Q: What does rev-vdW-DF2 give for the band of the Si-O stretch of OH bonded to Si (mixed with the bend of OH bonded to Si; motion of the slab's own bonds; 5 modes per cell) at the reacting site after the step Hf-O-H* + AlMe3 → Hf-O-AlMe2* + CH4 (earlier: HfCl4 binds at O-H and loses Cl as HCl, then H2O replaces the grafted group's Cl with OH, releasing HCl (three times)) on α-cristobalite SiO$_{2}$(101) with a single-silanol density of 4.9 nm⁻² (cell area 1.6 nm²) (remark: such values missed their lab check in r2SCAN+rVV10; the product may have lower forms)?
A: The harmonic wavenumber (intensity-weighted mean) is 921 cm-1.